RaCrF₆ in C2/m | HSE06 hybrid DFT | computed minimum vertical gap between the valence and conduction bands: 3.12 eV | computed band gap including spin-orbit coupling: 3.12 eV
CsPmIn2Br6 in R3 | r2SCAN+rVV10 (remark: 4f levels left out) | computed minimum vertical gap between the valence and conduction bands: 3.49 eV
CsKGeF6 in P312 | HSE06 hybrid DFT | computed minimum vertical gap between the valence and conduction bands: 8.19 eV | computed band gap including spin-orbit coupling: 8.19 eV
FeTaO4 in P2/c | HSE06 hybrid DFT | computed minimum vertical gap between the valence and conduction bands: 3.67 eV | computed band gap including spin-orbit coupling: 3.63 eV
BaLaAgCl₆ in P3̄1c | HSE06 hybrid DFT | computed minimum vertical gap between the valence and conduction bands: 5.30 eV | computed band gap including spin-orbit coupling: 5.27 eV | computed SOC-corrected minimum direct gap: 5.27 eV
CsRbNaCl₃ in P2₁/m | HSE06 hybrid DFT | computed minimum vertical gap between the valence and conduction bands: 5.99 eV | computed band gap including spin-orbit coupling: 5.98 eV
KMnHP₃O₁₀ in C2/c | r2SCAN+U | computed minimum vertical gap between the valence and conduction bands: 1.00 eV
Sr5NpN5 in C2 | HSE06 hybrid DFT | computed minimum vertical gap between the valence and conduction bands: 1.56 eV
stannous phosphate in P2₁/c | HSE06 hybrid DFT | computed minimum vertical gap between the valence and conduction bands: 4.65 eV | computed band gap including spin-orbit coupling: 4.34 eV | computed SOC-corrected minimum direct gap: 4.64 eV
Ba₂HfRuO₆ in Fm3̄m | HSE06 hybrid DFT | computed minimum vertical gap between the valence and conduction bands: 1.72 eV
Mn₂PuO₆ in Pnnm | r2SCAN+U | computed minimum vertical gap between the valence and conduction bands: 0.16 eV | computed band gap including spin-orbit coupling: 0.20 eV
Tl₃YSc₂Te₆ in C2/m | HSE06 hybrid DFT | computed minimum vertical gap between the valence and conduction bands: 1.20 eV | computed band gap including spin-orbit coupling: 0.55 eV | computed SOC-corrected minimum direct gap: 0.94 eV